DFT results

When trigonal YScC (space group No. 156) is calculated with r²SCAN+rVV10, the distance between the nearest scandium and carbon atoms is 2.31 Å and the distance between the nearest yttrium and carbon atoms is 2.45 Å. We ran r2SCAN on CaCoGe3 (space group I4mm) and found that its bare conduction-electron plasma energy E_p is 3.86 eV, its unscreened plasma energy (minimum over polarisation directions) is 3.42 eV, its lowest plasmon excitation energy is 16.10 eV, its percentage of solar radiation absorbed by an opaque slab is 40 %, its visible light transmittance of a 10 nm film is 21 % and its spectral extent of optical hyperbolicity is 0.00 eV. We ran r²SCAN shifted to the HSE06 gap+SOC on BiSnF7 (space group P21/c) and found that its RI (λ = 589 nm, ⊥ ab plane) is 1.63, its n_b(589 nm) is 1.63 and its n (E ∥ a, λ = 589 nm) is 1.65. When C6H3ClF3NO (space group P21/c) is calculated with r²SCAN+rVV10, the formation energy is -0.67 eV/atom. When monoclinic Ga₂I₃ (space group No. 14) is calculated with r²SCAN+rVV10, the compression modulus is 12 GPa. When Cs4(O2)6Br (space group Im-3) is calculated with r2SCAN, the average electron effective mass is 3.80 mₑ. When tetragonal CsRb₂TiF₇ (space group No. 127) is calculated with r2SCAN, the energy above the ground-state hull is 0.0 meV per atom, the cohesion energy is 4.61 eV/atom and the calculated density is 4.00 g/cm³. When monoclinic aluminum vanadate (space group No. 13) is calculated with r2SCAN, the V_zz at the Al nucleus is 0.58 ×10²¹ V/m², the EFG asymmetry parameter η at the Al site is 0.63, the absolute value of the nuclear quadrupole coupling constant of aluminum is 2.06 MHz, the highest Al NQR frequency is 0.578 MHz, the V_zz at the V nucleus is 4.85 ×10²¹ V/m² and the EFG asymmetry parameter η at the V site is 0.67. We ran r²SCAN+U on monoclinic Sr₃CoPtO₆ (space group No. 15) and found that its μ_Co is 2.61 Bohr magnetons. When triclinic C₆H₁₀N₂O₂ (space group No. 2) is calculated with r²SCAN+rVV10, the average electron effective mass is 4.00 mₑ. We ran r2SCAN on monoclinic Hf₂Al₃Si₂ (space group No. 12) and found that its imaginary part of the dielectric constant due to interband transitions at 3 eV is 23 and its imaginary part of the dielectric constant due to interband transitions at 5 eV is 12. When orthorhombic thallium selenate (space group No. 19) is calculated with r2SCAN, the electron DOS effective mass is 2.1 mₑ, the effective density of states at the conduction band edge at 300 K is 7.8e+19 cm⁻³, the energy separation between the two lowest conduction bands is 0.00 eV, the valence-band hole effective mass is 3.0 mₑ, the hole density-of-states effective mass is 6.3 mₑ and the effective density of states for holes at T = 300 K is 3.9e+20 cm⁻³. When triclinic KCa₂(HPO₄)(H₂PO₄)₃·2H₂O (space group No. 1) is calculated with r2SCAN, the hole mass along the b-axis is 24 mₑ. We ran r2SCAN on Y2NiSb (space group Pnma) and found that its resistivity–mean free path product along the worst axis is 39.2 ×10⁻¹⁶ Ω m² and its current spin polarization is -8 %. We ran r2SCAN on tetragonal MgPd₄In₃ (space group No. 139) and found that its λ_dip (reflectance) is 410 nm and its reflectance at the dip is 34 %. When tetragonal Hf₄MnBi₂ (space group No. 140) is calculated with r2SCAN, the theoretical electronic band gap E_g with SOC included is 0.00 eV.